Simulation summary

Calculations on ZrAu₂ (space group I4/mmm) (on the lattice of NbAu2) with r2SCAN yield a calculated E_g of 0.00 eV. With PET-OMat-S (machine-learned potential), we obtain for Rh₆SnSb (space group Fm3̄m) a bulk elastic modulus of 192 GPa. Calculations on ZrPt2S5Se (space group P3m1) with HSE06+D3(BJ) yield a formation energy per atom of -0.92 eV per atom. With WC, we obtain for NiAl₂ (space group Immm) a mean density of states in a window of roughly ±0.4 eV centred on E_F of 0.336 states/eV per atom. Calculations on GeTe₂ (space group Fdd2) with PBEsol yield a mean atomic volume of 35.2 Å3/atom. With HSE06, we obtain for LaZnGa₂ (space group R3̄m) (on the lattice of LaAuGa2) a calculated E_g of 0.00 eV. Calculations on Au2CuIn (space group I4/mmm) with r²SCAN+rVV10 yield a mean density of states in a window of roughly ±0.2 eV centred on E_F of 0.261 states/eV per atom and a Fermi velocity averaged over the Fermi surface of 14.05 10⁵ m/s. Calculations on CaMg₂PdPt (space group Cmcm) with HSEsol yield a calculated E_g of 0.00 eV.